Ta (space group Im-3m), (5 4 -1)-oriented surface, miscut from (110), without reconstruction; r²SCAN+rVV10 on rescaled PBEsol geometries (remark: not checked against measurements; run without spin, though a magnetic state lies lower); work function φ: 4.5 eV
(OH + H)/Ge(100)-(2×1) with one pair on every dimer and all pairs oriented alike along the row, band of the Ge-H stretch of GeH bonded to three Ge (one mode per cell) at the reacting site after the step O-H* + Hf(NMe2)4 → O-Hf(NMe2)3* + HNMe2, in-plane cell area of 1.3 nm²; r²SCAN+rVV10 (remark: the product may have lower forms); mean bond distance of the stretching bonds: 1.536 angstrom; Cartesian IFC between the bonded atoms in the bond direction: 15.4 eV/Å²
initially bare Cu(100), then modified (added Cl: 3.9 per nm²), recoil ejection of Cl from the surface, kick along the outward normal to the Cl atom, which has 4 Cl-Cu bonds to the surface and is outermost, 1.01 nm² cell at 0 K; r²SCAN+rVV10 on r²SCAN geometries (remark: the same calculation in r2SCAN missed its lab check on differences between elements' cohesive energies); energy to remove a neutral Cl atom to infinity without relaxation: 3.69 eV
gas-phase dissociative ionization e⁻ + RhCp(CO)(CNMe) → Rh(CO)(CNMe) + Cp⁺ + 2 e⁻, CNMe: methyl isocyanide; r²SCAN-D4//ωB97X-D3(BJ) (remark: not checked against measurements); thermodynamic threshold energy at 0 K: 11.84 eV
the gas-phase dissociative ionization e⁻ + SnFI → SnI⁺ + F + 2 e⁻; PBE0-D3(BJ)//ωB97X-D3(BJ) (remark: not checked against measurements); thermodynamic threshold energy at 0 K: 11.85 eV
low-density a-InGaZnO4 model with ρ = 5.53 g·cm⁻³, 24 Ga atoms, quenched structure 1, no defects; r²SCAN with semicore states (remark: such values missed their lab check; a learned potential made the glass); absolute gallium-71 quadrupolar coupling C_Q averaged over all gallium atoms: 16.8 MHz; mean absolute ⁷¹Ga quadrupolar coupling constant C_Q over the 20 sites coordinated by 4 O atoms: 16.5 MHz; mean absolute ⁷¹Ga quadrupolar coupling constant C_Q over the 4 sites coordinated by 5 O atoms: 18.4 MHz
C2H2 adsorbed on Ru(0001), with a quarter layer of O in hcp hollows (2×2), coverage 0.99 per nm², intact; r²SCAN+rVV10; E_def(surface): 0.23 eV; E(adsorbate in adsorbed geometry) − E(relaxed free adsorbate): 2.79 eV; adsorbate-surface interaction energy relative to the deformed fragments: -5.83 eV; nonlocal dispersion contribution to the adsorption energy: -0.30 eV; change in zero-point energy upon adsorption: 0.08 eV; maximum adsorbate vibrational wavenumber (harmonic approximation): 3089 1/cm
amorphous HfO2 film surface with an areal OH density of 6.7/nm², reaction O-H* + HfCl4 → O-HfCl3* + HCl at a full inhibitor layer of 2,2,6,6-tetramethyl-3,5-heptanedione (enol) (bound by Hthd + OH* → C11H19O2* + H2O; 1.7 per nm²), A = 1.19 nm² per cell; r²SCAN+rVV10 (remark: not checked against measurements; a surface atom is drawn up, over an unknown barrier; one patch of a glass that a learned potential made); energy of the separated products relative to the separated reactants: 0.84 eV